{"compound": "organosilicate glass (SiCOH) with CH2 as a quarter of its bridges (modelled as Si32C16O48H32)", "system": "reaction Si-C + HF → Si-F + H-C of one molecule with one Si-C bond, at one 1.86 Å bond picked as typical, with the attacked Si bonded to 2 O and 2 C, and the leaving C to 2 H and 2 Si at angles of 107°, 110° and 115° to the bond", "method": "PBE0-D3(BJ) on r2SCAN+rVV10 geometries", "remark": "the glass is a bond-switching model", "calculated band gap E_g at Γ of the pristine host (no molecule present) [eV]": 7.13, "calculated zone-center band gap of the supercell with the intact molecule next to the reaction site [eV]": 7.13, "calculated Γ-point band gap of the cell at the transition state [eV]": 7.11, "calculated zone-center band gap of the reacted supercell [eV]": 7.17}
{"compound": "single iridium adatom on suspended monolayer HfS2 (1T polytype) without defects", "method": "rev-vdW-DF2 on r2SCAN+rVV10 geometries", "remark": "the same calculation in r2SCAN+rVV10 missed its lab check", "binding energy at the most stable site, relative to the free atom (positive = bound) [eV]": 5.23}
{"compound": "SiGe:Sb (F-43m, [Sb] = 1.5×10²¹ cm⁻³, 6.25% of the Ge sublattice)", "system": "atomically ordered alloy, neutral dopants on a regular lattice, r2SCAN cell of the dopant-free crystal, SOC off", "method": "HSE06 on r2SCAN geometries", "remark": "not checked against measurements", "root-mean-square matrix element for electron scattering by dopants, multiplied by the cell volume, at wavevector transfer 1.13 Å⁻¹ and 0.07 eV from the band edge [eV Å³]": 59}
{"compound": "a 4-atom Cu cluster on β-Si3N4(10-10) with 4.5 NH2 and 4.5 NH per nm²", "system": "unreacted with the surface", "method": "r2SCAN+rVV10", "remark": "this method missed its lab check; may include a change of the surface itself; an atom lies within the surface", "energy of the heaped or upright form less the flat-lying form [eV]": 0.08}
{"compound": "diamond cubic elemental silicon", "space_group": "Fd-3m, no. 227", "system": "V(Si)–H(i) center, -1 charge state, C_3v configuration", "method": "RPBE at r2SCAN's lattice", "remark": "the ground state's spin is unsure", "H-Si bond distance at the defect in the 64-site cell with one k-point [angstrom]": 1.507}
{"compound": "Langmuir–Hinshelwood step Al(CH3)(a) + H(a) → Al(a) + CH4(a) on the (111) face of Ni", "method": "rev-vdW-DF2", "Al–C distance in the transition state, breaking bond [angstrom]": 2.15, "C–H distance in the transition state, forming bond [angstrom]": 1.50, "ν_imag of the transition state (magnitude, slab frozen) [cm^-1]": 1223, "net QTAIM charge on the adsorbate in the transition state [e]": 1.15, "zero-point energy correction to the forward activation energy [eV]": -0.05}
{"compound": "clean W(110) surface versus an a-SiO2 surface with 4.1 OH groups per nm²", "system": "initial uptake of HfCl4 after the inhibitor benzotriazole (100 Pa; a full layer wherever it stays), precursor partial pressure 10 Pa", "method": "transition-state theory on rev-vdW-DF2//r2SCAN+rVV10 (no better than guessing on published processes)", "remark": "this method missed its lab check on sticking probabilities; first steps on ideal surfaces, not a film's selectivity; one patch of a glass that a learned potential made; the slab has a lower form; this approach missed its lab check on selectivity; uptake on SiO2 may be too low; uptake on W(110) may be too high", "log10 of the ratio of the uptake rate on W(110) to that on SiO2 at 150 °C": 3.1}
{"compound": "amorphous In-Ga oxide (In:Ga = 1:5)", "system": "H atom (neighbours Ga at 1.59 Å (which has 4 O); nearest O at 2.51 and 2.52 Å) at an O vacancy holding two H (charge 0; as two H on metals; the missing O was bonded to 1 In and 3 Ga; nearest metals Ga at 2.1 Å, Ga at 2.1 Å, In at 2.3 Å, Ga at 2.8 Å and In at 3.5 Å)", "method": "r2SCAN", "remark": "such values missed their lab check, which had only other elements; a learned potential made the glass", "²H NMR quadrupolar coupling parameter C_Q [MHz]": 0.064, "η (EFG)": 0.05}
{"compound": "In-Ga-Zn oxide (amorphous, 2:1:1 metal atomic ratio)", "system": "In atom (neighbours O at 2.03, 2.05, 2.07, 2.19 and 2.52 Å; nearest metal Ga at 3.07 Å; 3.07 Å from the defect) at interstitial H (charge +1; as a hydroxyl; nearest metals Zn at 2.5 Å, In at 2.5 Å, In at 2.6 Å, Ga at 2.7 Å and In at 3.1 Å)", "method": "LAK on r2SCAN geometries", "remark": "such values missed their lab check, which had only other elements; a learned potential made the glass", "¹¹⁵In NQCC (C_Q) [MHz]": 361, "η (EFG)": 0.60}
{"compound": "adsorbed CH3NCCH2 on Si-terminated CoSi2(111)", "method": "rev-vdW-DF2", "remark": "this method missed its lab check on binding energies", "harmonic free energy of adsorption at 10 Pa and 200 °C [eV]": -0.91, "harmonic free energy of adsorption at 10 Pa and 300 °C [eV]": -0.62, "harmonic free energy of adsorption at 10 Pa and 400 °C [eV]": -0.33}
{"compound": "aqueous cleavage of the Si-O bond of Si(OPO(OH)2)(OSiH3)2-OSiH3 (a cluster model of SiO2) by water", "system": "associative mechanism, in pure water, 3 extra water molecules treated explicitly", "method": "ωB97M-V/SMD//B3LYP-D4", "remark": "this method missed its lab check", "reactant complex (RC) electronic energy relative to infinitely separated reactants [kJ mol⁻¹]": -65.5, "electronic energy of TS1 (Si–O bond formation) relative to the isolated reactants [kJ mol⁻¹]": -42.1, "ΔE_elec of the first intermediate (adduct) vs. separated reactants [kJ mol⁻¹]": -43.5, "ΔE(TS2, H transfer) relative to separated reactants [kJ mol⁻¹]": -23.1, "relative electronic energy of the second intermediate (adduct, separated reactants set to zero) [kJ mol⁻¹]": -36.7, "ΔE(TS3, H transfer) relative to isolated reactants [kJ mol⁻¹]": -24.4}
{"compound": "free-standing (100) slab of tetragonal (P42/nmc) Hf0.5Zr0.5O2 with 8 cation layers", "system": "indexed using lattice parameters 3.6, 3.6 and 5.2 Å, alternating planes of hafnium and zirconium, uptake of 4 H2O per 37 Å² cell on each face", "method": "LDA on r2SCAN+rVV10 geometries", "remark": "the same calculation in r2SCAN+rVV10 missed its lab check", "surface energy (mean of both faces, relative to the crystal and free H2O at 0 K) [J/m2]": -0.93}
{"compound": "polar orthorhombic (Pca21) ZrO2 with Si on 6.25% of the cation sites", "system": "clamped to the polar phase's (001) plane at -3% biaxial strain, in its own lowest orientation, one quasi-random Zr30Si2O64 cell", "method": "PBEsol", "remark": "not checked against measurements", "pseudocubic lattice parameter, shortest axis [angstrom]": 4.887, "intermediate pseudo-cubic cell parameter [angstrom]": 5.131, "long-axis lattice parameter of the pseudocubic cell [angstrom]": 5.338}
{"compound": "antipolar ZrO2, orthorhombic, SG 61 (Pbca)", "system": "in-plane lattice fixed to the polar phase's (111) plane at +2% biaxial strain, most stable orientation of this phase", "method": "PBEsol", "remark": "not checked against measurements", "energy difference from the polar Pca2_1 film, E − E_film(Pca2_1) [meV per formula unit]": -0.9}
{"compound": "free pair of neutral lithium and aluminum atoms", "system": "lowest electronic state found, relative to the separated-atom limit", "method": "scalar-relativistic Hartree-Fock", "remark": "not checked against measurements", "E_int at R = 0.05 Å [eV]": 8104.9, "E_int at R = 0.07 Å [eV]": 5204.9, "E_int at R = 0.1 Å [eV]": 3128.0, "E_int at R = 0.125 Å [eV]": 2207.8, "E_int at R = 0.15 Å [eV]": 1627.9, "E_int at R = 0.2 Å [eV]": 973.7}
{"compound": "zinc-blende indium monophosphide", "space_group": "F-43m, no. 216", "system": "V(In)–V(P) center, charge +1, spin 1/2, about Cs symmetry, nucleus: P with 3 In at 2.51 to 2.53 Å, 3.98 Å from the atom with the most spin, mean of 2 alike", "method": "r2SCAN on HSE06 geometries", "remark": "the isotropic part lacks core polarization", "isotropic hfcc a(³¹P) [MHz]": 80.6, "dipolar ³¹P hyperfine coupling T (A∥ = A_iso + 2T) [MHz]": 9.75}